Simulation summary

DFT (LDA) run on CuAsF5 in No. 15 (remark: not the ground state) finished: maximum spin magnetic moment on a single atom = 0.000 Bohr magnetons
HISS run on Rh2O3(II)-type Fe2O3 in Pbcn, C substituting for O (site 1 of 2), 1 in 24 finished: maximum spin magnetic moment on a single atom = 4.212 Bohr magnetons